Computed values

PBEsol on HSE06 geometries gives C(O)-Ti(Hf) in monoclinic hafnium oxide [P21/c] (charge -1, spin 1/2, on the O site with 4 Hf at a mean 2.20 Å, about C1 symmetry, nucleus: Hf with 6 O at 2.03 to 2.28 Å and 1 C at 2.25 Å, 2.25 Å from the atom with the most spin) (remark: this charge is never the stable one) a site spin magnetisation (Voronoi-cell integration) of 0.026 electrons.
DFT (LDA) gives Zn,W-codoped polar orthorhombic ZrO2 (Pca2₁) with 3.12% Zn and 3.12% W on the cation sites (stress-free, one quasi-random Zr30ZnWO64 cell, uniform polarization reversal through the tetragonal structure) (remark: not checked against measurements) a polarisation switching barrier of 31.5 meV per formula unit, an E_reversed − E_initial (dopants fixed in place) of -0.5 meV per formula unit and a spontaneous polarization P_s (half the switched charge along c) of 55.8 μC/cm².